1. CuHg₃Te₄ [P4̄3m]: GGA-PBE E_form -0.12 eV/atom
2. silicon (111) functionalized with a 2:1 mixed monolayer of bromine and NC: GGA-PBEsol grafting energy -0.549 eV per site
3. surface with H–Si(NH)–S–Si–Cl dimers subjected to +0.5% strain: Quantum ESPRESSO (PBE, equivalent core) N 1s BE shift -1.32 eV, right-atom Si 2p core level shift 1.21 eV
4. SbO(AsO4) [C2/c]: r2SCAN+rVV10 largest principal effective mass of holes 8.95 m_e, VB1–VB2 splitting at the VBM 0.29 eV, minimum CB to CB+1 separation ΔE_min around the CBM 2.36 eV, minimum splitting between the top two valence bands near the VBM 0.11 eV, abs(Ec↑ − Ec↓) 0.00 eV, energy separation between the VBM and the opposite-spin valence band edge 0.00 eV